{"compound": "La2ZnSiO6", "space_group": "R-3", "method": "MACE-MPA-0 (machine-learned potential)", "modulus of rigidity (Hill average) [GPa]": 70.55, "polycrystalline Young's modulus (Hill) [GPa]": 185.4, "elastic stiffness constant C11 [GPa]": 260.1, "elastic stiffness constant C12 [GPa]": 129.1, "elastic stiffness constant C13 [GPa]": 102.3, "elastic stiffness constant C33 [GPa]": 310.1}
{"compound": "TiAg2BeSe4", "space_group": "I-42m", "method": "SevenNet-l3i5 (machine-learned potential)", "modulus of rigidity (Hill average) [GPa]": 10.92, "polycrystalline Young's modulus (Hill) [GPa]": 30.60, "elastic stiffness constant C11 [GPa]": 58.94, "elastic stiffness constant C12 [GPa]": 44.64, "elastic stiffness constant C13 [GPa]": 48.24, "elastic stiffness constant C33 [GPa]": 72.34}
{"compound": "Mg3Rh4Al", "space_group": "P4/mmm", "method": "PET-OMat-S (machine-learned potential)", "modulus of rigidity (Hill average) [GPa]": 68.20, "polycrystalline Young's modulus (Hill) [GPa]": 173.3, "elastic stiffness constant C11 [GPa]": 211.7, "elastic stiffness constant C12 [GPa]": 86.65, "elastic stiffness constant C13 [GPa]": 89.95, "elastic stiffness constant C33 [GPa]": 180.3}
{"compound": "Rh2In2Sn", "space_group": "P-3m1", "method": "SevenNet-l3i5 (machine-learned potential)", "modulus of rigidity (Hill average) [GPa]": 25.07, "polycrystalline Young's modulus (Hill) [GPa]": 69.90, "elastic stiffness constant C11 [GPa]": 139.2, "elastic stiffness constant C12 [GPa]": 96.83, "elastic stiffness constant C13 [GPa]": 88.89, "elastic stiffness constant C33 [GPa]": 161.4}
{"compound": "Li4K4SeSTe2", "space_group": "I4mm", "method": "HSEsol+SOC", "modulus of rigidity (Hill average) [GPa]": 15.44, "polycrystalline Young's modulus (Hill) [GPa]": 38.29, "highest Gamma-point phonon wavenumber of the calculated cell [cm-1]": 396.4, "ΔE_mix vs. P4mm K2Li2SeTe and P4mm K2Li2STe [meV atom⁻¹]": -0.095, "VRH Poisson's ratio": 0.240, "polycrystalline longitudinal sound velocity [km s⁻¹]": 3.900}
{"compound": "NaH", "space_group": "Fm-3m", "method": "GGA-PBEsol", "modulus of rigidity (Hill average) [GPa]": 20.41, "polycrystalline Young's modulus (Hill) [GPa]": 47.83, "elastic stiffness constant C11 [GPa]": 47.97, "elastic stiffness constant C12 [GPa]": 12.43, "elastic stiffness constant C44 [GPa]": 22.39}
{"compound": "AuCs2Cl", "space_group": "R-3m", "method": "vdW-DF2", "modulus of rigidity (Hill average) [GPa]": 5.55, "polycrystalline Young's modulus (Hill) [GPa]": 14.45, "elastic stiffness constant C11 [GPa]": 19.33, "elastic stiffness constant C12 [GPa]": 6.68, "elastic stiffness constant C13 [GPa]": 10.37}
{"compound": "HgGa4Sb4S", "space_group": "R3m", "method": "r²SCAN", "modulus of rigidity (Hill average) [GPa]": 30.79, "polycrystalline Young's modulus (Hill) [GPa]": 77.42, "elastic stiffness constant C11 [GPa]": 98.64, "elastic stiffness constant C12 [GPa]": 31.08, "elastic stiffness constant C13 [GPa]": 27.19, "elastic stiffness constant C33 [GPa]": 110.7}
{"compound": "AlZnAgSe3", "space_group": "Cm", "method": "MACE-MPA-0 (machine-learned potential)", "modulus of rigidity (Hill average) [GPa]": 19.07, "polycrystalline Young's modulus (Hill) [GPa]": 50.99, "VRH Poisson's ratio": 0.337, "polycrystalline longitudinal sound velocity [km s⁻¹]": 3.993, "polycrystalline transverse sound velocity [km s⁻¹]": 1.980, "Debye temperature ΘD from the average sound velocity [K]": 226.6}
{"compound": "AlSrN", "space_group": "P4/nmm", "method": "MACE-MPA-0 (machine-learned potential)", "modulus of rigidity (Hill average) [GPa]": 37.28, "polycrystalline Young's modulus (Hill) [GPa]": 93.09, "elastic stiffness constant C11 [GPa]": 99.39, "elastic stiffness constant C12 [GPa]": 39.54, "elastic stiffness constant C13 [GPa]": 36.24, "elastic stiffness constant C33 [GPa]": 136.7}
{"compound": "Cd2Hg3STe4", "space_group": "Cm", "method": "N12", "modulus of rigidity (Hill average) [GPa]": 14.73, "polycrystalline Young's modulus (Hill) [GPa]": 39.31, "VRH Poisson's ratio": 0.334, "polycrystalline longitudinal sound velocity [km s⁻¹]": 2.932, "polycrystalline transverse sound velocity [km s⁻¹]": 1.462, "Debye temperature ΘD from the average sound velocity [K]": 152.3}
{"compound": "LaY2Tl3Se6", "space_group": "C2/m", "method": "SevenNet-l3i5 (machine-learned potential)", "modulus of rigidity (Hill average) [GPa]": 17.99, "polycrystalline Young's modulus (Hill) [GPa]": 46.62, "highest Gamma-point phonon wavenumber of the calculated cell [cm-1]": 157.3, "ΔE_mix vs. R-3m LaTlSe2 and R-3m YTlSe2 [meV atom⁻¹]": 3.788, "VRH Poisson's ratio": 0.295, "polycrystalline longitudinal sound velocity [km s⁻¹]": 3.132}